DFT results

| formula | symmetry | theory | volume [Å³ per atom] |
|---|---|---|---|
| In5AlAs3Sb3 | P3m1 | DFT-r2SCAN | 30.8 |
| CaPt3Cu2 | P6/mmm | LAK | 17.7 |
| Hg2SSe | P-4m2, No. 115 | AM05 | 27.5 |
| CsRbAgCl7 | I-4m2 | PET-MAD-S 1.6+D3(BJ) (machine-learned potential) | 30.0 |